{"formula": "hydroxylated m-HfO2(001) (7.6 μ-OH per nm²)", "case": "band of the O-H stretch of weakly hydrogen-bonded OH bonded to two Hf (one mode per cell) at the reacting site before the step O-H* + O-MoO2Cl* → (O)2MoO2* + HCl (earlier: MoO2Cl2 binds at O-H and loses Cl as HCl), cell area 1.1 nm²", "xc": "DFT (PBEsol)", "remark": "not checked against measurements; rough, from few k-points", "infrared intensity (per cell, summed over both in-plane directions) [km/mol]": 290}
{"formula": "a free-standing (101) film of 6 cation layers cut from tetragonal (P42/nmc) ZrO2", "case": "indexed on a 3.6 × 3.6 × 5.2 Å cell, bare, doped with 1 Ce for Zr per 45 Å² cell, dopants in the second cation layer", "xc": "one-shot HSE06 on r²SCAN+rVV10 orbitals and geometries", "remark": "not checked against measurements", "solution energy (taking up fluorite CeO2 and giving off monoclinic ZrO2) [eV per Ce]": 0.226}
{"formula": "ZrO2 with the monoclinic P21/c structure, Al acceptors on 12.5% of the cation sublattice, O-site vacancies (3.12%) providing charge compensation", "case": "in-plane lattice fixed to the polar phase's (001) plane at -2% biaxial strain, most stable orientation of this phase, one Zr28Al4O62 special quasirandom structure", "xc": "r²SCAN+rVV10", "remark": "not checked against measurements", "shortest edge of the pseudocubic cell [Å]": 4.915, "middle edge of the pseudocubic cell [Å]": 5.171, "longest edge of the pseudocubic cell [Å]": 5.288}
{"formula": "surface reaction Hf(NH)Br3_ads → HfNBr3_ads + H_ads on HfN(100), Hf/N termination", "xc": "rev-vdW-DF2", "remark": "this method missed its lab check", "activation barrier from the adsorbed reactant [eV]": 1.80}
{"formula": "Al(CH3CH(CH2)CH3)3(ads) → Al(CH3CH(CH2)CH3)2(ads) + CH3CH(CH2)CH3(ads) on RuAl(100), Al termination", "xc": "r²SCAN+rVV10//rev-vdW-DF2", "remark": "this method puts whole depositions too far uphill", "reaction energy (each species adsorbed separately) [eV]": 0.26}
{"formula": "freestanding 1T-HfS2 monolayer with one Hf adatom", "xc": "HSE06 hybrid DFT", "remark": "such sites, shapes and spins missed their lab check", "net spin moment (charge 0) [μB]": 2, "net spin moment (charge -1) [μB]": 1, "net spin moment (charge -2) [μB]": 0.0}
{"formula": "HfO2/SiO2 on strained Si0.75Ge0.25(001) lattice-matched in plane to Si", "case": "Si atom (bonded to 3 Si at 2.36 Å and 1 Ge at 2.44 Å; 3.8 Å from the defect's centre; 7.4 Å into the Si0.75Ge0.25 from the Si0.75Ge0.25/SiO2 interface at the channel's upper face) at a Si vacancy (charge -2; 7.3 Å into the Si0.75Ge0.25 from the Si0.75Ge0.25/SiO2 interface at the channel's upper face) in a stack", "xc": "HSE06 ΔSCF", "remark": "atoms' shifts narrowly missed their lab check; one small model of the interface; the alloy is an ordered stand-in; an unsure alignment; the frozen core made Si's shifts 12% too large in test molecules", "core-level Si 2p binding-energy shift (relative to the same atom without the defect) [eV]": -0.82}
{"formula": "vacuum-separated ZrO2 (101) slab containing 6 cation planes and constructed from the tetragonal structure (space group P42/nmc)", "case": "indexed on a 3.6 × 3.6 × 5.2 Å cell, bare, doped with 1 N for O and 1 F for O per 45 Å² cell, dopants in the outermost cation layer", "xc": "r²SCAN+rVV10", "remark": "not checked against measurements", "mean number of cations bound to N": 4, "mean bond length of N [Å]": 2.110, "mean Bader charge of N [e]": -1.63, "mean number of cations bound to F": 1, "mean bond length of F [Å]": 2.190, "mean Bader charge of F [e]": -0.82}
{"formula": "reactant complex of the gas-phase protolysis Pt(MeCp)(CH3)Cl2 + HCl → Pt(MeCp)Cl3 + CH4", "case": "singlet state", "xc": "ωB97M-V//ωB97X-D3(BJ)", "remark": "not checked against measurements", "enthalpy at 298 K relative to the separated reactants [kJ/mol]": -33.4}
{"formula": "a-InGaZnO (In:Ga:Zn = 3:1:1)", "case": "O atom (bonded to 2 In and 1 Ga; 2.42 Å from the defect) at interstitial H (charge -1; as H on metal; nearest metals Zn at 1.6 Å, In at 2.0 Å, In at 2.7 Å, Ga at 3.1 Å and In at 3.4 Å)", "xc": "r2SCAN meta-GGA", "remark": "such values missed their lab check; a learned potential made the glass; usually not the lowest form at this charge", "quadrupole coupling C_Q of ¹⁷O [MHz]": 5.57, "field-gradient asymmetry η": 0.39}
{"formula": "mono-H-terminated Ge(111), one H per top-layer Ge", "case": "etch step (*Ge)3Ge(NH2) + HCl(g) → (*Ge)2GeCl(NH2) + *GeH (HCl breaking the Ge-Ge back bond), 1.25 nm² surface cell", "xc": "RPBE//r²SCAN+rVV10", "remark": "r2SCAN+rVV10 missed its lab check on barriers; a higher saddle may lie on the way", "activation barrier (from the adsorbed state) [eV]": 2.05, "transition-state energy (relative to the separated reactants) [eV]": 1.82, "reverse barrier [eV]": 0.92}
{"formula": "hexagonal wurtzite CdS (P6₃mc) containing 5.5×10²⁰ In per cm³ on Cd sites, 2.78% of them", "case": "non-SOC calculation, ordered array of charge-neutral dopants, undoped r2SCAN+rVV10 cell parameters", "xc": "TASK on r²SCAN geometries", "remark": "the same calculation in HSE06 missed its lab check; the mass is rough, as the band is strongly mixed", "optical effective mass of the electrons [m_e]": 0.459, "unscreened plasma energy [eV]": 1.29}
{"formula": "zincblende SiGe", "case": "gold-for-silicon substitution (Au_Si), ordered-alloy cell, N↑ − N↓ equivalent to 2 μB with defect charge +1 and 1 μB with defect charge 0", "xc": "HISS", "remark": "the spin is unsure; such values missed their lab check", "emission width at 0 K (electron capture at charge +1) [eV]": 0.04, "emission width at 0 K (hole capture at charge 0) [eV]": 0.10}
{"formula": "reaction [ScF2(H2O)4]⁺(aq) ⇌ [ScF2(OH)(H2O)3](aq) + H⁺(aq)", "xc": "DLPNO-CCSD(T)/CBS//B3LYP-D4 plus ωB97M-V/SMD solvation with no outer waters and a literature proton hydration energy", "remark": "the same calculation in ωB97M-V/SMD missed its lab check; the method's mean absolute error on like measurements is 4.4 log units", "pKa at 25 °C": 6.7}
{"formula": "6-layer stack of BN in Ab Ca Ab Ca Ab Bc stacking", "case": "atomic planes listed from the bottom, A/B/C for anions and a/b/c for cations", "xc": "rev-vdW-DF2", "remark": "not checked against measurements", "lattice constant (fixed at the lone layer's) [Å]": 2.509, "electrostatic potential step (vacuum above minus below) [mV]": 141.1, "out-of-plane 2D polarization (positive upward) [pC/m]": 1.249}
{"formula": "AlNi3", "sg": "Pm-3m", "case": "one Br atom captured by the Al monovacancy, Br coordinated by 12 Ni, vacancy formation energy included, Br referenced to Br2 gas and removed Al to elemental Al", "xc": "RPBE on rescaled r²SCAN geometries", "remark": "not checked against measurements; run without spin, though r2SCAN would give the crystal moments", "solution energy (without zero-point energy) [eV]": 4.27, "solution energy (with zero-point energy from r2SCAN) [eV]": 4.28}